First-principles data

compound & case & method & remark & XPS chemical shift ΔE_b of the Ga 2p level relative to its mean in the defect-free film [eV] \\
\hline
amorphous InGaZnO4 (a-InGaZnO4) & Ga atom (with a share of the trapped electrons; neighbours O at 1.93, 1.94 and 2.05 Å; nearest metal Zn at 2.70 Å; 1.95 Å from the defect) at an O vacancy holding one H (charge -1; as H on metal; the missing O was bonded to 1 In, 2 Ga and 1 Zn; nearest metals Ga at 2.0 Å, Zn at 2.0 Å, Ga at 2.2 Å, In at 2.4 Å and Zn at 3.3 Å) & r²SCAN ΔSCF & not checked against measurements; a learned potential made the glass; it may ionize in a larger cell; metals trap two of the electrons, and in HSE06 such forms are almost never as stable as charge +1; without the cell's charged background, about 0.2 eV higher per unit of positive charge & -0.61 \\